ordered AgBr0.5I0.5 (11-20) surface in R3m, 4.5 Å thick film by HSE06@PBE → calculated smallest direct gap 3.243 eV